Within ωB97M(2)//PBE0-D3(BJ), the gas-phase reaction BiPh3 → BiPh2 + Ph (remark: not checked against measurements) is found to have a bond dissociation enthalpy at 298 K of 267.0 kJ/mol. the gas-phase reaction LaF3 → LaF2 + F was studied in ωB97M-V//PBE0-D3(BJ) (remark: not checked against measurements), where its bond dissociation enthalpy at 298 K equals 655.9 kJ/mol, its Gibbs energy of reaction at 298 K and 1 bar equals 617 kJ/mol, its Gibbs energy of reaction at 500 K and 1 bar equals 590 kJ/mol and its Gibbs energy of reaction at 700 K and 1 bar equals 563 kJ/mol. the gas-phase reaction Fe(PF3)5 → Fe(PF3)4 + PF3 was studied in r²SCAN-D4//PBE0-D3(BJ) (remark: this method missed its lab check), where its bond dissociation enthalpy at 298 K equals 191.1 kJ/mol. the gas-phase reaction Pd(PF3)2 → Pd(PF3) + PF3 was studied in r²SCAN-D4//PBE0-D3(BJ) (remark: not checked against measurements), where its bond dissociation enthalpy at 298 K equals 139.7 kJ/mol. Within CCSD(T)//PBE0-D3(BJ), the gas-phase reaction Ti(NEt2)(OMe)3 → Ti(OMe)3 + NEt2 (remark: not checked against measurements) is found to have a bond dissociation enthalpy at 298 K of 303.9 kJ/mol. the gas-phase reaction W(C6H6)(CO)3 → W(CO)3 + C6H6 was studied in r²SCAN-D4//PBE0-D3(BJ) (remark: not checked against measurements), where its bond dissociation enthalpy at 298 K equals 307.9 kJ/mol. the gas-phase reaction SeMe(hmds) → SeMe + hmds (hmds: bis(trimethylsilyl)amido) was studied in CCSD(T)//PBE0-D3(BJ) (remark: not checked against measurements), where its bond dissociation enthalpy at 298 K equals 266.6 kJ/mol. the gas-phase reaction TaCl3(OH)2 → TaCl3(OH) + OH was studied in CCSD(T)//PBE0-D3(BJ) (remark: not checked against measurements), where its bond dissociation enthalpy at 298 K equals 439.9 kJ/mol. the gas-phase reaction Ti(NMe2)(OiPr)3 → Ti(OiPr)3 + NMe2 was studied in ωB97M(2)//PBE0-D3(BJ) (remark: not checked against measurements), where its bond dissociation enthalpy at 298 K equals 307.0 kJ/mol. Within PBE0-D3(BJ), the gas-phase reaction GeCl3(OtBu) → GeCl2(OtBu) + Cl is found to have a bond dissociation enthalpy at 298 K of 370.3 kJ/mol and a reaction entropy at 298 K and 1 bar of 145 J/(mol K). the gas-phase reaction LaCp2(iBu) → LaCp2 + iBu was studied in ωB97M(2)//PBE0-D3(BJ) (remark: not checked against measurements), where its bond dissociation enthalpy at 298 K equals 265.0 kJ/mol. the gas-phase reaction GaH2Me → GaHMe + H was studied in ωB97M-V//PBE0-D3(BJ) (remark: not checked against measurements), where its bond dissociation enthalpy at 298 K equals 336.8 kJ/mol, its Gibbs energy of reaction at 298 K and 1 bar equals 299 kJ/mol, its Gibbs energy of reaction at 500 K and 1 bar equals 273 kJ/mol and its Gibbs energy of reaction at 700 K and 1 bar equals 245 kJ/mol. Within CCSD(T)//PBE0-D3(BJ), the gas-phase reaction Zr(MeCp)Et3 → Zr(MeCp)Et2 + Et (remark: not checked against measurements) is found to have a bond dissociation enthalpy at 298 K of 264.1 kJ/mol. Within ωB97M(2)//PBE0-D3(BJ), the gas-phase reaction MnCp(CO)2(thf) → MnCp(CO)(thf) + CO (thf: tetrahydrofuran) (remark: this method missed its lab check; far from the other functionals; a ground state's spin is unsure) is found to have a bond dissociation enthalpy at 298 K of 346.5 kJ/mol. Within ωB97M-V//PBE0-D3(BJ), the gas-phase reaction Cu(hfac)2(NH2Me) → Cu(hfac)2 + MeNH2 (hfac: hexafluoroacetylacetonato) (remark: this method missed its lab check) is found to have a bond dissociation enthalpy at 298 K of 77.6 kJ/mol, a Gibbs energy of reaction at 298 K and 1 bar of 34 kJ/mol, a Gibbs energy of reaction at 500 K and 1 bar of 2 kJ/mol and a Gibbs energy of reaction at 700 K and 1 bar of -29 kJ/mol. the gas-phase reaction SeH2 → SeH + H was studied in ωB97M-V//PBE0-D3(BJ), where its bond dissociation enthalpy at 298 K equals 322.4 kJ/mol, its Gibbs energy of reaction at 298 K and 1 bar equals 292 kJ/mol, its Gibbs energy of reaction at 500 K and 1 bar equals 271 kJ/mol and its Gibbs energy of reaction at 700 K and 1 bar equals 249 kJ/mol. the gas-phase reaction HfCl3(OSiH3) → HfCl3 + OSiH3 was studied in ωB97M(2)//PBE0-D3(BJ) (remark: not checked against measurements), where its bond dissociation enthalpy at 298 K equals 586.1 kJ/mol. the gas-phase reaction GaMe3(NH2Me) → GaMe3 + MeNH2 was studied in r²SCAN-D4//PBE0-D3(BJ) (remark: this method missed its lab check), where its bond dissociation enthalpy at 298 K equals 80.8 kJ/mol. Within ωB97M-V//PBE0-D3(BJ) in PySCF, the gas-phase reaction W(PF3)6 → W(PF3)5 + PF3 (remark: this method missed its lab check) is found to have a bond dissociation enthalpy at 298 K of 200.6 kJ/mol. the gas-phase reaction Mg(OMe)2 → Mg(OMe) + OMe was studied in r²SCAN-D4//PBE0-D3(BJ) (remark: not checked against measurements), where its bond dissociation enthalpy at 298 K equals 361.1 kJ/mol. the gas-phase reaction Cr(CO)5(NH3) → Cr(CO)5 + NH3 was studied in CCSD(T)//PBE0-D3(BJ) (remark: the program warned about an electronic state), where its bond dissociation enthalpy at 298 K equals 125.6 kJ/mol. the gas-phase reaction Ti(OH) → Ti + OH was studied in r²SCAN-D4//PBE0-D3(BJ) (remark: not checked against measurements; a ground state's spin is unsure), where its bond dissociation enthalpy at 298 K equals 491.8 kJ/mol. the gas-phase reaction B(vinyl)3 → B(vinyl)2 + vinyl was studied in CCSD(T)//PBE0-D3(BJ) (remark: not checked against measurements), where its bond dissociation enthalpy at 298 K equals 458.4 kJ/mol. Within ωB97M(2)//PBE0-D3(BJ), the gas-phase reaction CdBr2 → CdBr + Br is found to have a bond dissociation enthalpy at 298 K of 335.3 kJ/mol. Within ωB97M(2)//PBE0-D3(BJ), the gas-phase reaction P(SMe)3 → P(SMe)2 + SMe (remark: not checked against measurements) is found to have a bond dissociation enthalpy at 298 K of 258.9 kJ/mol. the gas-phase reaction MoCl5(PMe3) → MoCl5 + PMe3 was studied in PBE0-D3(BJ) (remark: this method missed its lab check), where its bond dissociation enthalpy at 298 K equals 146.3 kJ/mol and its reaction entropy at 298 K and 1 bar equals 162 J/(mol K). the gas-phase reaction ZrCl4(AsH3) → ZrCl4 + AsH3 was studied in PBE0-D3(BJ) (remark: not checked against measurements), where its bond dissociation enthalpy at 298 K equals 32.5 kJ/mol and its reaction entropy at 298 K and 1 bar equals 132 J/(mol K). the gas-phase reaction MnI3 → MnI2 + I was studied in ωB97M(2)//PBE0-D3(BJ), where its bond dissociation enthalpy at 298 K equals 72.9 kJ/mol. the gas-phase reaction Cu(nacnac)(vtms) → Cu(nacnac) + SiMe3(vinyl) (nacnac: N,N'-dimethyl-2,4-pentanediiminato, vtms: vinyltrimethylsilane) was studied in r²SCAN-D4//PBE0-D3(BJ) (remark: this method missed its lab check), where its bond dissociation enthalpy at 298 K equals 171.9 kJ/mol. the gas-phase reaction Sn(NHtBu)4 → Sn(NHtBu)3 + NHtBu was studied in ωB97M-V//PBE0-D3(BJ) (remark: not checked against measurements), where its bond dissociation enthalpy at 298 K equals 278.9 kJ/mol, its Gibbs energy of reaction at 298 K and 1 bar equals 216 kJ/mol, its Gibbs energy of reaction at 500 K and 1 bar equals 172 kJ/mol and its Gibbs energy of reaction at 700 K and 1 bar equals 127 kJ/mol. Within r²SCAN-D4//PBE0-D3(BJ), the gas-phase reaction Ir(iPr-amd)(C2H4)2 → Ir(C2H4)2 + iPr-amd (iPr-amd: N,N'-diisopropylacetamidinato) (remark: not checked against measurements) is found to have a bond dissociation enthalpy at 298 K of 317.4 kJ/mol. Within CCSD(T)//PBE0-D3(BJ), the gas-phase reaction Ir(iPr-amd)(chd) → Ir(iPr-amd) + chd (chd: 1,3-cyclohexadiene, iPr-amd: N,N'-diisopropylacetamidinato) (remark: not checked against measurements) is found to have a bond dissociation enthalpy at 298 K of 420.7 kJ/mol.